First-principles data

| Formula | Symmetry | System | Theory | Remark | Result |
|---|---|---|---|---|---|
| gas-phase dissociation HfCp(OMe)3⁺ → HfCp(OMe)2 + OCH3⁺ (rearranged) | - | - | ωB97M-V//ωB97X-D3(BJ) | not checked against measurements | dissociation energy (T = 0 K) 3.95 eV |
| Au on S's site in free-standing monolayer 1T-HfS2 | - | - | rev-vdW-DF2 | a shallow level, mostly set by the cell's size; depends on the cell's size; such values missed their lab check | (0/+1) donor level above the valence band 1.02 eV; (0/+1) donor level below the conduction band 0.21 eV; (+1/0) charge transition level relative to the vacuum level -5.50 eV |
| F-for-O substitution in amorphous In-Zn oxide with 5 In to every 1 Zn | - | at an O site originally bonded to Zn at 1.93 Å, In at 2.10 Å, In at 2.14 Å | HSE06 | a learned potential made the glass; not checked against measurements; one site in one model; the ion has left its site, so it's more like an interstitial near a neutral vacancy; includes a lasting rearrangement of the glass | (-1/+1) transition level below the conduction band -1.28 eV |
| Al(acac)(CH₃)₂/Ni(111) adsorption complex | - | acac: acetylacetonate | detailed balance with unit sticking on rev-vdW-DF2 | this method missed its lab check on binding energies; some starts fell apart, so it may be short-lived | log10(kd/s⁻¹) for desorption at 200 °C 6.0; log10(kd/s⁻¹) for desorption at 300 °C 8.5; log10(kd/s⁻¹) for desorption at 400 °C 10.2 |
| Mo(110) with one threefold-site O atom per two top-layer Mo atoms (2×1 periodicity) | - | surface O atom (bonded to 3 Mo, and to Zr of the adsorbate; 0.1 Å above the adsorbate-free surface's top heavy atom; one of 2 alike) beside intact adsorbed ZrCp(NMe2)3, coverage 0.89 per nm² | r²SCAN on r²SCAN+rVV10 geometries | at best metastable, as a reacted form is lower | Bader effective charge of oxygen in the ground state -1.20 e; final-state Bader charge of O, including the core-hole charge -0.81 e |
| the reaction 13 Al(CH3CH(CH2)CH3)3(g) + 3 TiF4(g) → Ti3Al(s) + 12 Al(CH3CH(CH2)CH3)2F(g) + 15/2 CH3CH(CH3)CH3(g) + 15/2 CH3C(CH2)CH3(g) | - | - | ωB97M-V with measured sublimation enthalpies and rev-vdW-DF2's formation energy of the solid | this method missed its lab check | reaction enthalpy at 298 K -2.91 eV |
| amorphous InGaZnO4 | - | In atom (bonded to 6 O at 2.07 to 2.41 Å), defect-free, quenched sample 1 | r2SCAN | such values missed their lab check, which had only other elements; a learned potential made the glass | ¹¹⁵In NMR quadrupolar coupling parameter C_Q 266 MHz; η (EFG) 0.55 |
| conversion of HF and Si(SiH₃)₄ to SiF(SiH₃)₃ and SiH₄ in an aqueous medium | - | undissociated molecules at 1 mol/L in pure water, no explicit solvent | DLPNO-CCSD(T)/CBS//B3LYP-D4 plus ωB97M-V/SMD solvation | checked against only a few measurements; the continuum hydrates HF too weakly | G(products) − G(reactants) at 25 °C -69.8 kJ mol⁻¹ |
| cyclo[C(CH₂CH₃)CH₂CH₂CH₂CH]* on Ru(10-15) | - | - | optB88-vdW//rev-vdW-DF2 | the same calculation in rev-vdW-DF2 missed its lab check on binding energies | Gibbs free energy change on adsorption (harmonic) at 200 °C and 10 Pa -0.76 eV; Gibbs free energy change on adsorption (harmonic) at 300 °C and 10 Pa -0.47 eV; Gibbs free energy change on adsorption (harmonic) at 400 °C and 10 Pa -0.19 eV |
| amorphous Al₂O₃ film surface with an areal OH density of 7.2/nm² | - | reaction O-H* + GaMe3 → O-GaMe2* + CH4 (GaMe3 = trimethylgallium), 1.11 nm² cell, gas at 10 Pa | transition-state theory on ωB97M-V//r²SCAN+rVV10 | r2SCAN+rVV10 missed its lab check on sticking probabilities; includes a surface proton's move; one patch of a glass that a learned potential made; the slab has a lower form | common logarithm of the net per-site reaction rate in s⁻¹ at 150 °C, competition from other reactions ignored 4.4; common logarithm of the net per-site reaction rate in s⁻¹ at 250 °C, competition from other reactions ignored 4.3; common logarithm of the net per-site reaction rate in s⁻¹ at 350 °C, competition from other reactions ignored 4.1; common logarithm of the net per-site reaction rate in s⁻¹ at 450 °C, competition from other reactions ignored 3.7 |
| V_O in a-In-Ga-Zn-O (In:Ga:Zn = 2:1:2) | - | 161-atom sample no. 5, Fermi level at the conduction band minimum, against ½O2 | DD-PBE0 | a learned potential made the glass; not checked against measurements; corrected for the glass's own relaxation | formation energy at the most stable site in charge state +2 2.45 eV |
| PtAl₂ | Fm-3m, no. 225 | C at an interstitial site, most stable site, C next to 1 Pt and 4 Al, host Pt displaced off the lattice sites, C taken from diamond | r2SCAN | not checked against measurements; a lower, broken-up form of the interstitial isn't counted | E_sol (no ZPE) 2.73 eV |
| h-BN | - | boron–nitrogen divacancy, at the measured lattice, charge -1, spin 1/2, about C2v symmetry, nucleus: B with 3 N at 1.43 to 1.45 Å, 3.78 Å from the atom with the most spin, mean of 2 alike | HSE06 | in a test radical the isotropic part was over 25% off the all-electron value | ¹¹B isotropic HFCC 1.82 MHz; b(¹¹B) (A∥ = a + 2b) 0.51 MHz |
| B + Cu system (two neutral atoms in free space) | - | lowest electronic state found, spin-unrestricted | scalar-relativistic LDA | unlike r2SCAN's | net unpaired electron count at an internuclear distance of 1.2 Å 0.00; net unpaired electron count at an internuclear distance of 1.3 Å 0.00; net unpaired electron count at an internuclear distance of 1.4 Å 0.00 |
| α-AlF₃ (01-12) surface with one additional AlF₃ unit on it | - | ligand transfer F* + BCl3 → Cl* + BFCl2, which hands Cl to the added Al atom (originally bonded to 5 F; already with 2 Cl in place of as many F), 1.92 nm² cell | r²SCAN+rVV10 | not checked against measurements | reactant adsorption energy before reaction (negative means binding) -1.12 eV |
| gaseous Ru(cyclo[C(CH(CH2)(CH3))CHCHC(CH3)CHCH])(tmm) | - | tmm: trimethylenemethane | ωB97M-V//ωB97X-D3(BJ) | - | ground-state spin multiplicity 2 |
| a-InGaZnO (In:Ga:Zn = 10:1:1) | - | O atom (bonded to 2 In and 1 Ga; 3.88 Å from the defect) at an O vacancy holding two H (charge 0; as two H on metals; the missing O was bonded to 3 In; nearest metals In at 1.7 Å, In at 2.3 Å, In at 2.3 Å, In at 3.1 Å and In at 3.6 Å) | r2SCAN | such values missed their lab check; a learned potential made the glass | C_Q(¹⁷O) 5.84 MHz; η (EFG) 0.23 |
| 4-atom Ir cluster on a free-standing MoS₂ monolayer with 1/16 of the top-layer S atoms removed | - | lowest form found, unreacted with the surface | HSE06+D3(BJ)//r²SCAN+rVV10 | the same calculation in r2SCAN+rVV10 missed its lab check; each separated part has a vacancy of its own | energy gain per atom on clustering of isolated adatoms (positive if clustering is favourable) -0.30 eV; splitting energy into 2-atom + 2-atom adsorbed clusters 1.26 eV |
| clean Si(001)-2×1, calculated in a cell of four dimers | - | reaction Si2H6(g) → SiH3* + SiH3* (dissociative adsorption; the two halves go to facing atoms of two dimer rows) at whichever two nearby dimer atoms give the lowest path (bare Si and bare Si), 1.18 nm² cell | r²SCAN+rVV10 | this method missed its lab check on barriers; a spin crossing wasn't calculated; a state with two lone dangling bonds may have a lower, spin-polarized form | Ea from the adsorbed state 0.49 eV; TS energy vs. separated reactants -0.14 eV; overall energy barrier (largest rise from any state to a later one) 0.49 eV |
| clean Cu(111) single-crystal surface | - | ordered monolayer of the carboxylic acid C19H38O2 (R-COOH → RCOO* + ½ H2, R = octadecyl), 3.64 molecules per nm², 1 per cell | BEEF-vdW on rev-vdW-DF2 geometries | not checked against measurements | energy change per molecule on reaction of the gas with the uncoated surface (negative if energy is released) -1.44 eV; work function Φ of the uncoated substrate 4.99 eV |
| free pair of neutral antimony atoms | - | lowest electronic state found, head-on collision, by centre-of-mass energy | scalar-relativistic MP2 | not checked against measurements | classical turning point at 1 eV 2.011 Å; classical turning point at 3 eV 1.930 Å; classical turning point at 10 eV 1.764 Å; classical turning point at 30 eV 1.537 Å; classical turning point at 100 eV 1.251 Å; classical turning point at 300 eV 1.002 Å |
| a-InGaZnO (In:Ga:Zn = 1:4:1) | - | Ga atom (with a share of the trapped electrons; neighbours O at 1.85, 1.88 and 2.08 Å; nearest metal In at 2.65 Å; 3.49 Å from the defect) at interstitial H (charge -1; as a hydroxyl; nearest metals Ga at 2.4 Å, In at 2.4 Å, Ga at 2.6 Å, Ga at 2.7 Å and Ga at 3.3 Å) | LAK on r²SCAN geometries | such values missed their lab check; a learned potential made the glass; metals trap two of the electrons, and in HSE06 such forms are almost never as stable as charge +1; includes a lasting rearrangement of the glass | ⁷¹Ga quadrupolar coupling constant C_Q -32.9 MHz; η (EFG) 0.78 |
| Al₃Zr | I4/mmm, no. 139 | Al-site Mg, the 4d Al site, D023 structure | PBEsol | not checked against measurements | formation energy above that of the most favorable Mg site, at the Al-rich extreme where the formation energy of a native defect falls to zero 1.01 eV; formation energy above that of the most favorable Mg site, at the Zr-rich extreme where the formation energy of a native defect falls to zero 0.00 eV; formation energy relative to the most stable Mg site, at the midpoint of the chemical potential range 0.00 eV |
| the aqueous oxidation of the Si-H bond of Si(SiH3)3-H (a cluster model of silicon) by H2SO5 | - | 3 further explicit waters, etchant at 1 mol/L, its parts already together, one-step oxidation | ωB97M-V/SMD//B3LYP-D4 | this method missed its lab check; B3LYP-D4 and ωB97M-V disagree, so the saddle may be misplaced; probably too high, as this functional overestimates saddles with a long O-O bond | contribution of the gas-phase electronic energy to Δ‡G at T = 25 °C 95.5 kJ mol⁻¹; solvation contribution to the Gibbs free energy of activation (implicit solvent, 25 °C) 0.2 kJ mol⁻¹; ZPE part of the Gibbs barrier (25 °C) -5.4 kJ mol⁻¹; thermal contribution to the activation enthalpy (excluding zero-point energy) at 25 °C 3.4 kJ mol⁻¹; ΔG‡ − ΔH‡ at 25 °C (entropic term, −TΔS‡) 45.7 kJ mol⁻¹ |
| a-InGaZnO (In:Ga:Zn = 3:2:1) | - | O atom (bonded to 3 In and 1 Ga at 1.88 to 2.27 Å), defect-free, quenched sample 1 | HSE06 on r²SCAN geometries | such values missed their lab check; a learned potential made the glass; the sign means little, as η is near 1 | C_Q(¹⁷O) 1.92 MHz |
| amorphous In-Ga mixed oxide with a molar In-to-Ga ratio of 3:1 | - | Ga atom (bonded to 5 O; to 4 O without the defect; 3.88 Å from the defect) at an O vacancy (charge +2; the missing O was bonded to 3 In and 1 Ga; nearest metals Ga at 1.9 Å, In at 2.3 Å, In at 2.5 Å, In at 2.5 Å and In at 3.4 Å) | r2SCAN | not checked against measurements; a learned potential made the glass; includes a lasting rearrangement of the glass; without the cell's charged background, about 0.2 eV higher per unit of positive charge; with the core hole its sign may differ | initial-state Ga 1s core-level shift (CLS) from the mean Ga binding energy in the defect-free film 0.60 eV; Ga 1s binding energy shift in the initial-state approximation, relative to the same atom without the defect -0.01 eV |
| an extra F atom in amorphous Mo2C | - | in one cell, at the highest saddle of the easiest endless path, with nearby atoms Mo 2.04, Mo 2.12, Mo 2.28, C 2.30, Mo 2.50, Mo 2.58 Å away, without zero-point energy | RPBE on rescaled r²SCAN geometries | not checked against measurements; a site's energy may be too low, if the glass itself settled; a most stable site has a host atom moved to another place, and a lower one may have been missed; for H in metallic glasses such barriers are mostly above the measured ones; a learned potential made the glass | diffusion energy barrier 2.29 eV |
| Mn on free-standing divacancy graphene | - | where it lands | r²SCAN+rVV10 | this method missed its lab check | distance from the sheet's mid-plane 0.60 Å |
| α-cristobalite SiO2(101) with 4.9 single silanols per nm² | - | intact adsorbed MoOCl4, coverage 0.61 per nm² | r²SCAN on r²SCAN+rVV10 geometries | - | ΔE_vac relative to the adsorbate-free surface 0.25 eV |
| interstitial oxygen in amorphous indium gallium zinc oxide (In:Ga:Zn = 1:1:4) | - | at a site where it rests at charge 0 as a peroxide ion, with O bonded to Zn at 2.02 Å, Zn at 2.06 Å, In at 2.62 Å, and O bonded to Zn at 2.03 Å, Zn at 2.05 Å, Zn at 2.10 Å | HSE06 | a learned potential made the glass; not checked against measurements, and a related check on crystals missed; a single hole may be bound too weakly; one site in one model | effective Hubbard correlation energy U of the defect -0.43 eV |
| planar-constrained layered hexagonal phase of GaN with 4.17% of the cations replaced by Mg and 4.17% of the anions by O | - | stress-free, one quasi-random Ga46Mg2N46O2 cell | PBEsol | the same calculation in HSE06 missed its lab check | calculated band-gap energy (counting any defect levels) 1.4 eV |
| free pair of neutral aluminum atoms | - | lowest electronic state found, relative to the separate atoms | scalar-relativistic MP2 | not checked against measurements | interaction potential at an internuclear distance of 0.8 Å 105.5 eV; interaction potential at an internuclear distance of 0.9 Å 68.63 eV; interaction potential at an internuclear distance of 1 Å 46.92 eV; interaction potential at an internuclear distance of 1.1 Å 33.34 eV; interaction potential at an internuclear distance of 1.2 Å 24.29 eV; interaction potential at an internuclear distance of 1.3 Å 17.72 eV |